At the r²SCAN+rVV10 level, Hf substituting for Sc in YScPt2 (Fm-3m) (1 in 8) shows a substitution energy of 0.56 eV. At the MS1 level, a Bi-on-S substitution in kesterite-type Cu$_{2}$ZnSnS$_{4}$ (sublattice concentration 1/16) (remark: doubtful: it includes the strain energy of another functional's geometry) shows a substitution energy of 2.15 eV. At the DFT (r2SCAN) level, a Cu-on-Zn substitution in Ca$_{3}$Ni$_{2}$Zn$_{2}$Sb$_{4}$ (P$\bar{3}$m1, no. 164) (sublattice concentration 1/6) shows a substitution energy of 0.54 eV. At the DFT (LDA) level, V substituting for Mo (next to 1 S, 2 Se and 3 Te) in Mo3S2SeTe3 (Cm) (1 in 15) (remark: doubtful: it includes the strain energy of another functional's geometry) shows a substitution energy of -0.26 eV. At the DFT-PBEsol level, an Al-on-Si substitution in Ba$_{2}$Ga$_{3}$Si (Fmmm, no. 69) (sublattice concentration 1/4) shows a substitution energy of 0.59 eV. According to hybrid DFT (HSE06), an Au-on-Cu substitution in chalcostibite CuSbS$_{2}$ (sublattice concentration 1/8) (remark: doubtful: it includes the strain energy of another functional's geometry) has a substitution energy of 1.09 eV. According to DFT (r2SCAN), a S-on-F substitution (next to 1 Sn) in Rb$_{2}$PbSnF$_{6}$ (R3, no. 146) (sublattice concentration 1/24) (remark: doubtful: a missing or small moment may come from starting with too little spin, or none) has a substitution energy of 3.60 eV. According to r²SCAN+D3(BJ)-ATM+SOC, a Mg-on-In substitution (site 2 of 3) in In$_{3}$PAs$_{2}$ (P2$_{1}$, no. 4) (sublattice concentration 1/12) (remark: doubtful: it includes the strain energy of another functional's geometry) has a substitution energy of 0.09 eV. At the DFT (LDA) level, a Cd-on-Zn substitution in Zr$_{3}$IrRhAuZn$_{3}$ (P3, no. 143) (sublattice concentration 1/9) (remark: doubtful: it includes the strain energy of another functional's geometry) shows a substitution energy of 0.43 eV. According to r²SCAN+D3(BJ), Bi substituting for S (site 2 of 6) in Mg3Cd4S6Se (Cm) (1 in 12) (remark: doubtful: it includes the strain energy of another functional's geometry) has a substitution energy of 4.25 eV. At the DFT-PBEsol level, an Au-on-Sn substitution (site 2 of 4) in Pb$_{2}$Sn$_{4}$Se$_{5}$Te (P3m1, no. 156) (sublattice concentration 1/12) shows a substitution energy of 1.50 eV. According to DFT (r2SCAN), a Br-on-F substitution in elpasolite-type K$_{2}$LiFeF$_{6}$ (Fm$\bar{3}$m, no. 225) (sublattice concentration 1/24) has a substitution energy of 3.70 eV.